Calculated properties

With r²SCAN-D4/SMD//B3LYP-D4, we obtain for the aqueous cleavage of the Ge-Sn bond of GeF3-SnH3 (a cluster model of GeSn) by water (3 further explicit waters, in pure water, associative path) (remark: this method missed its lab check) a Gibbs free energy barrier at 25 °C (largest rise from the reactants or any preceding minimum) of 139.8 kJ mol⁻¹ and a log10 of the reaction rate per bond in 1/s from the Eyring equation for pure water at 25 °C of -11.7.

Calculations on the reactant complex of the gas-phase abstraction Pt(CH3)2(cod) + OH → Pt(cyclo[CH2CH2CHCHCH2CHCHCH])(CH3)2 + H2O (doublet; cod: 1,5-cyclooctadiene) with ωB97M-V//ωB97X-D3(BJ) (remark: not checked against measurements) yield a relative enthalpy ΔH at 298 K (isolated reactants taken as zero) of -83.0 kJ mol⁻¹.

Calculations on a vacancy of N in β-Si3N4 (P63/m) (charge -3, on the N site with 3 Si at 1.73 to 1.74 Å, atom: N with 3 Si at 1.67 to 1.87 Å, 3.0 Å from the defect) with HSE06 ΔSCF on r²SCAN geometries (remark: such values missed their lab check) yield a N 1s binding energy shift with respect to the corresponding site in the pristine bulk of -2.55 eV and a ΔEB(N 1s) relative to the perfect-crystal N site average of -2.45 eV.

With DFT-HSE06, we obtain for Hf on Si's site next to a vacancy of O in alpha-quartz SiO2 (P3221) (charge -1, spin 1/2, about C1 symmetry, nucleus: Hf with 3 O at 1.96 to 1.97 Å and 1 Si at 2.62 Å, part of the defect and with the most spin) (remark: hardly checked against measurements for such a metal; a lower, rearranged state exists; the orbital term is left out, and may be large; the isotropic part lacks core polarization) an isotropic hyperfine coupling constant of ¹⁷⁷Hf of 26.7 MHz and a ¹⁷⁷Hf anisotropic hyperfine parameter b (A∥ = a + 2b) of 19.5 MHz.

With r²SCAN on r²SCAN+rVV10 geometries, we obtain for a slab model of the monoclinic ZrO2 (-101) surface (P21/c, free-standing, 8 cation layers) (H2O coverage of 3 per 35 Å² on each side) (remark: the same calculation in r2SCAN+rVV10 missed its lab check) a surface energy σ (mean of both faces, relative to the crystal and free H2O at 0 K) of -0.32 J/m2 and a mean H2O uptake energy per molecule, relative to the adsorbate-free film (negative if downhill) of -1.317 eV.

With transition-state theory on optB88-vdW//r²SCAN+rVV10, we obtain for the reaction Hf(NMe2)4 → C8H23HfN4* + H* (by C-H scission; Hf(NMe2)4 = tetrakis(dimethylamido)hafnium) at a full inhibitor layer of aniline (bound by aniline → C6H6N* + ½ H2; 4.3 per nm²), less one molecule per cell, on bare NiAl(110) (0.92 nm² cell, gas at 10 Pa) (remark: not checked against measurements; a product has no bond to the surface, and might desorb; assumes that the H is carried off; crowded by its periodic images; with estimated vibrations) a log10 of the site-normalized net reaction rate in s⁻¹ at 150 °C, with competing channels neglected of -11.3, a log10 of the site-normalized net reaction rate in s⁻¹ at 250 °C, with competing channels neglected of -10.4 and a log10 of the site-normalized net reaction rate in s⁻¹ at 350 °C, with competing channels neglected of -9.8.

With harmonic transition-state theory on r²SCAN+rVV10//rev-vdW-DF2, we obtain for IrH* dissociation to Ir* and H* on the Ir(111) surface (remark: the same calculation in rev-vdW-DF2 missed its lab check on barriers) a lg(k_fwd/s⁻¹) at 200 °C of 8.8, a lg(k_fwd/s⁻¹) at 300 °C of 9.6, a lg(k_fwd/s⁻¹) at 400 °C of 10.1 and a log10 of the reverse rate constant in s⁻¹ at 300 °C, per site at unit coverages of 10.5.

With ωB97M-V/SMD//B3LYP-D4, we obtain for low-k OSG Si-O scission by 2 HF (aqueous, cluster model Si(CH3)(OH)2-OSiH3) (associative reaction path, 1 M etchant as a preformed complex, 3 added explicit waters) (remark: this method missed its lab check) a Gibbs free energy barrier at 25 °C (largest rise from the reactants or any preceding minimum) of 68.1 kJ mol⁻¹ and a log10 of the Eyring rate constant per bond (s⁻¹) at 25 °C and 1 M preassociated etchant of 0.9.

Calculations on an O atom (bonded to 4 Zn; 2.69 Å from the defect) at interstitial H (charge -1; as H on metal; nearest metals Zn at 1.6 Å, In at 1.9 Å, Zn at 2.7 Å, Zn at 2.8 Å and Zn at 2.8 Å) in amorphous In-Zn oxide (In:Zn = 1:2) with DFT-r2SCAN (remark: not checked against measurements; a learned potential made the glass; the structure isn't a minimum in HSE06; usually not the lowest form at this charge; without the cell's charged background, about 0.2 eV higher per unit of positive charge; with the core hole its sign may differ) yield an initial-state oxygen 1s core-electron binding energy minus its mean value in the film without defects of 0.34 eV and a ΔEB(O 1s, initial state) with respect to the same site in the defect-free cell of 0.23 eV.

Calculations on the initial uptake of MoO2Cl2 with no inhibitor on bare Mo(110) versus hydroxylated monoclinic HfO2(-111), with 2.3 terminal OH and 2.3 bridging OH per nm² (under 10 Pa of precursor) with transition-state theory on optB88-vdW//r²SCAN+rVV10 (no better than guessing on published processes) (remark: r2SCAN+rVV10 missed its lab check on sticking probabilities; first steps on ideal surfaces, not a film's selectivity; this approach missed its lab check on selectivity; uptake on Mo(110) may be too high) yield a log10 of the uptake rate on Mo(110) over that on crystalline HfO2 (250 °C) of 0.0, a log10 of the uptake rate on Mo(110) over that on crystalline HfO2 (400 °C) of 0.0 and a log10 of the uptake rate on Mo(110) over that on crystalline HfO2 (550 °C) of 0.0.

Calculations on an O atom (neighbours Ga at 1.86 Å (which has 4 O), Ga at 1.98 Å (4 O), Zn at 2.06 Å (4 O), Zn at 2.08 Å (4 O); 3.01 Å from the defect) at an O vacancy (charge 0; the missing O was bonded to 2 Ga and 1 Zn; nearest metals Ga at 1.3 Å, Ga at 1.7 Å, Zn at 2.3 Å, Ga at 3.1 Å and Zn at 3.1 Å) in amorphous In-Ga-Zn oxide (In:Ga:Zn = 1:3:6) with LAK with a full core hole on r²SCAN geometries (remark: such values missed their lab check; a learned potential made the glass) yield an O K-edge absorption onset shift relative to the same atom without the defect of 0.18 eV and an O K-edge XAS spectral centroid relative to that of the same atom in the absence of the defect of -0.03 eV.

With DFT-r2SCAN, we obtain for an O vacancy near the interface of amorphous HfO2 on amorphous Al2O3 (4.1 Å into the amorphous HfO2 from interface 2, at a site bonded to 3 Hf) (remark: one site in one model; a lower structure may be missing; the same calculation in HSE06 missed its lab check) an effective electron correlation energy, U_eff, of the defect in charge state +1 of 0.13 eV.